Simulation summary

Task: estimate the r2SCAN result for an O atom (bonded to 3 In; 3.09 Å from the defect) at interstitial H (charge -1; as a hydroxyl; nearest metals Zn at 2.3 Å, Ga at 2.6 Å, In at 2.7 Å, In at 2.7 Å and In at 2.8 Å) in a-InGaZnO (In:Ga:Zn = 1:2:1) (remark: such values missed their lab check; a learned potential made the glass; metals trap two of the electrons, and in HSE06 such forms are almost never as stable as charge +1; includes a lasting rearrangement of the glass).
Answer: quadrupole coupling C_Q of ¹⁷O 4.63 MHz and field-gradient asymmetry η 0.18

Q: What does LAK on r2SCAN geometries give for an O atom (bonded to 1 Ga and 3 Zn; 3.04 Å from the defect) at interstitial H (charge -1; as a hydroxyl; nearest metals Zn at 2.5 Å, Ga at 2.5 Å, Zn at 2.5 Å, Ga at 2.7 Å and Zn at 3.0 Å) in amorphous In-Ga-Zn oxide (In:Ga:Zn = 1:3:6) (remark: such values missed their lab check; a learned potential made the glass; metals trap two of the electrons, and in HSE06 such forms are almost never as stable as charge +1; includes a lasting rearrangement of the glass)?
A: The quadrupole coupling C_Q of ¹⁷O is -1.49 MHz.